First-principles data

baddeleyite-type HfO₂, Vac_Hf-S_O complex, charge -1, spin 1/2, on the O site with 3 Hf at a mean 2.08 Å, about C1 symmetry, nucleus: O with 2 Hf at 1.96 to 1.98 Å, 2.37 Å from the atom with the most spin / r2SCAN on HSE06 geometries (remark: this charge is never the stable one; in a test radical the isotropic part was over 25% off the all-electron value) / ¹⁷O Fermi contact term: -84.1 MHz / ¹⁷O dipolar hyperfine coupling T (A∥ = a_iso + 2T): -30.8 MHz
monoclinic ZrO2 (P21/c), Ir on Zr's site, charge 0, spin 1/2, about C1 symmetry, nucleus: O with 1 Ir at 2.07 Å and 3 Zr at 2.19 to 2.32 Å, 2.07 Å from the atom with the most spin / PBEsol on HSE06 geometries / ¹⁷O Fermi contact term: -8.58 MHz / ¹⁷O dipolar hyperfine coupling T (A∥ = a_iso + 2T): -8.56 MHz / ¹⁷O quadrupolar coupling constant C_Q: -4.08 MHz / net spin within the atom's Voronoi cell: 0.055 electrons